Crystal & Symmetry & Case & Functional & Result \\
\hline
delta-AuSn & P63/mmc & +2.4% biaxial strain in the (0001) plane & HSE06 hybrid DFT & near-Fermi-level density of states (DOS, window half-width ≈ 0.2 eV) 0.318 states/eV per atom; ⟨v$_{F}$⟩ 11.62 10⁵ m/s; mean biaxial stress (tension positive) 2.764 GPa \\
InGaPSb & P3m1 & +4.5% shear strain between [0001] and [1-100] & DFT (PBEsol) & lowest zone-centre optic mode frequency (negative when imaginary) 42.30 cm-1 \\
LiHf2Ti & P4/mmm & - & HISS & elastic constant C$_{13}$ 43.55 GPa; elastic constant C$_{33}$ 69.24 GPa; elastic constant C$_{44}$ 48.70 GPa; Poisson's ratio ν$_{H}$ in the Hill approximation 0.206; polycrystalline longitudinal sound velocity 3.848 km s⁻¹; transverse acoustic velocity v$_{T}$ in polycrystalline form 2.341 km s⁻¹ \\
ordered Sr$_{0.5}$Ca$_{0.5}$ScAsO & Pm, no. 6 & on the lattice of SrCaSc2P2O2 & r2SCAN meta-GGA & mean nearest-neighbor separation 2.322 Å; average distance from the As site to its 2 nearest neighbors 2.867 Å \\